B3 TiC(1 1 0), film thickness 5.0 Å by PBEsol => work function 3.52 eV [measured: TiC (Fm-3m): work function = 3.7 eV ((110) face)]
Sc4GeTe7 (P-3m1), arsenic incorporated on the tellurium sublattice (site 4 of 4), 1/21 substitution by rev-vdW-DF2 => substitution energy 0.48 eV
MnAs(1 0 0) (Pnma), film thickness 5.4 Å by PBE => work function 4.62 eV
Ga-I by PBE+D3(BJ) (remark: doubtful) => mean Fermi velocity 7.248 10⁵ m/s
ilmenite-type ZnTiO3 (R-3) by PBEsol => calculated smallest direct gap 3.101 eV [measured: band gap = 3.1 eV]
SiO2, (100) film, about 8 Å thick by PBEsol+D3(BJ) => electron affinity 4.08 eV
NaPF6 (Fm-3m), (001) surface, 11.7 Å film by PBE0@PBE => ionization potential 11.65 eV
Ga2AlSb3(11-20) (P3m1), film thickness 8.6 Å by PBEsol+D3(BJ) => calculated band gap 0.63 eV
Pb6S5Se (P2/m) by BLYP (remark: doubtful) => hole mass (harmonic mean over directions) 0.148 m_e
Ga2Al4As2PSb3 (Pm) by PBEsol => volume 25.3 Å³ per atom
AgIn, (100) film, about 7 Å thick, orientation given in the ordered crystal's axes, with tin in place of the outermost indium by WC => calculated band gap 0.00 eV
Zr4GeC3 (P-43m) by PBE => energy of formation -0.12 eV per atom
ordered PbHf0.75Zr0.25O3 (I4mm) by PBEsol => hole mass (harmonic mean over directions) 0.551 m_e
ordered Si0.375Ge0.625 (P-43m) by PBE0 => calculated band gap 1.56 eV
Ge3C(10-10) (P63mc), film thickness 6.2 Å by LDA => work function 4.76 eV
Mo3InTe3 (P63/m), (0001) surface, 6.8 Å film by LDA => work function 4.63 eV